{"compound": "B2 CoFe(110) slab", "system": "16.1 Å film", "method": "optB88-vdW", "remark": "doubtful: it includes the strain energy of another functional's geometry", "surface formation energy [J m⁻²]": 2.43}